Computed values

1. ordered AlP0.5As0.5 (space group Pmn2_1): DFT-PBEsol lowest zone-center optical phonon frequency (negative if imaginary) 63.52 cm^-1, orientationally averaged electronic relative permittivity ε_r,∞ 8.992, static refractive index n(0) averaged over directions 2.999
2. Mn4As3 (space group C2/m): DFT (r2SCAN) (remark: not the ground state; doubtful) enthalpy of formation -0.39 eV/atom
3. BaVS3 (space group Pm-3m): DFT-PBEsol (remark: doubtful) largest local magnetic moment (spin contribution) 0.298 Bohr magnetons
4. Sr2As2O2S3 (space group C2/m): mBJ calculated smallest valence-to-conduction band gap at the same k-point 1.874 eV
5. SrY4Te5 (space group R-3m): DFT-PBEsol mean atomic volume 29.4 Å3/atom
6. Ti8PdAuZn2 (space group I4/mmm): hybrid DFT (HSE06) electronic density of states near the Fermi level (within about 0.4 eV) 0.423 states/eV per atom
7. GeSiC3 (space group Imm2), at 2.5 GPa: GFN1-xTB (tight binding) calculated band gap 0.00 eV
8. CuSiF6 (space group P-31c): MN12-SX magnetic moment 0.12 μ_B/atom
9. InAl5As5Sb (space group Cm), ε_[010] = +0.8%, uniaxial: WC calculated smallest valence-to-conduction band gap at the same k-point 0.932 eV
10. MgCdZn2S4 (space group R3m), biaxial ε_∥ = -1.5%, (0001) plane: hybrid DFT (HSE06) calculated band gap 2.78 eV
11. In2GaP3 (space group Immm): DFT-PBEsol enthalpy of formation -0.01 eV/atom
12. KTlO (space group C2/m), ε_[010] = -2.4%, uniaxial: TASK calculated smallest valence-to-conduction band gap at the same k-point 3.240 eV